AlNb2O8V (Cm) (↑↓↑↓ spin stacking of (001) planes) was studied in PBEsol, where its maximum site-projected spin moment equals 1.652 Bohr magnetons and its energy difference E − EFM (reference initialized as FM) equals 1.15 meV per V atom.